compound & functional & remark & result \\
\hline
the reaction Mo(N(CH3)2)(NH2)* → Mo(N(CH3)2)* + NH2* on Mo/N-terminated β-Mo2N(001) & rev-vdW-DF2 & - & Mo-N separation at the saddle point for the dissociating bond 2.89 Å; absolute value of the transition-state imaginary frequency, frozen slab 118 1/cm; net charge on the adsorbate at the saddle point (Bader partitioning) -0.64 e; zero-point vibrational energy correction to the forward reaction barrier -0.03 eV \\
Mo(CH3NCH2)(a) → Mo(a) + CH3NCH2(a) on the (110) face of molybdenum & rev-vdW-DF2 & - & Mo-N separation at the saddle point for the dissociating bond 2.54 Å; absolute value of the transition-state imaginary frequency, frozen slab 189 1/cm; net charge on the adsorbate at the saddle point (Bader partitioning) -0.73 e; zero-point vibrational energy correction to the forward reaction barrier -0.01 eV \\
reaction Mo((CH3)3CN)(N(CH3)2)* → Mo(N(CH3)2)* + (CH3)3CN* on Si-terminated hexagonal MoSi2(10-11) & rev-vdW-DF2 & the saddle has no imaginary mode on a rigid slab & Mo-N separation at the saddle point for the dissociating bond 3.04 Å; net charge on the adsorbate at the saddle point (Bader partitioning) -1.12 e; zero-point vibrational energy correction to the forward reaction barrier -0.04 eV \\